Computed values

Calculations on AlCuNiAg [Pmmm] with optPBE-vdW yield a lowest zone-center optical phonon frequency (negative if imaginary) of 90.39 cm⁻¹.
With PET-OMat-S+D3(BJ) (machine-learned potential), we obtain for VNaCs2ClF5 [I4mm] a lowest zone-center optical phonon frequency (negative if imaginary) of 34.78 cm⁻¹.
With PET-MAD-S 1.6 (machine-learned potential), we obtain for Sr2SH2 [I4/mmm] a lowest zone-center optical phonon frequency (negative if imaginary) of 100.5 cm⁻¹.
Calculations on Li3PSSe3 [Cm] with PET-OMAD-S (machine-learned potential) yield a lowest zone-center optical phonon frequency (negative if imaginary) of 49.61 cm⁻¹.